DFT results

Formula; Space group; Method; Result
SrCu2O2; I41/amd; an optimally tuned hybrid (PBE-based, with a spin-orbit correction); computed energy difference ΔE_g between the smallest direct and fundamental band gaps using the optimally tuned (OT) hybrid 0.00 eV
PbCu2SiS4; P3221; an optimally tuned hybrid (PBE-based, with a spin-orbit correction); computed energy difference ΔE_g between the smallest direct and fundamental band gaps using the optimally tuned (OT) hybrid 0.21 eV
layered perovskite Ca3Ti2O7; -; an optimally tuned hybrid (PBE-based); "computed energy difference ΔE_g between the smallest direct and fundamental band gaps using the optimally tuned (OT) hybrid 0.04 eV; tuned short-range exact-exchange admixture 25.6 %; quadratic spread of the Wannier function used to tune the functional 1.18 Å²"
Cu2GaAlTe4; I-4; an optimally tuned hybrid (PBE-based, with a spin-orbit correction); computed energy difference ΔE_g between the smallest direct and fundamental band gaps using the optimally tuned (OT) hybrid 0.15 eV
Ba3MoO6; P21/c; an optimally tuned hybrid (PBE-based, with a spin-orbit correction); computed energy difference ΔE_g between the smallest direct and fundamental band gaps using the optimally tuned (OT) hybrid 0.13 eV
Sc3IrO6; R-3; an optimally tuned hybrid (PBE-based, with a spin-orbit correction); computed energy difference ΔE_g between the smallest direct and fundamental band gaps using the optimally tuned (OT) hybrid 0.02 eV
Y6MgSi2S14; P3; an optimally tuned hybrid (PBE-based, with a spin-orbit correction); computed energy difference ΔE_g between the smallest direct and fundamental band gaps using the optimally tuned (OT) hybrid 0.11 eV
Cd2SnGeP4; I-4; an optimally tuned hybrid (PBE-based, with a spin-orbit correction); computed energy difference ΔE_g between the smallest direct and fundamental band gaps using the optimally tuned (OT) hybrid 0.00 eV